DFT results

Compound & Symmetry & System & Functional & Remark & Surface formation energy [J m-2] \\
\hline
(1 0 0) D022-Ga$_{3}$Ti surface & - & d$_{slab}$ = 7.5 Å & DFT-PBE & doubtful: it includes the strain energy of another functional's geometry & 1.43 \\
(0 1 0) PbSi$_{3}$CGe$_{3}$ surface & Cm, #8 & d$_{slab}$ = 3.8 Å & DFT (LDA) & doubtful: it includes the strain energy of another functional's geometry & 0.95 \\